Simulation summary

1. VSnS4 (space group P-3m1): LDA density of states within about 0.4 eV of the Fermi level 0.457 states/eV per atom, spin polarisation near the Fermi level 54.06 %, largest spin moment on one atom 0.965 μB
2. BiSbSe2Te, 2D slab, bilayer, 180° twist, Se on top of Se: LDA electron affinity 4.8 eV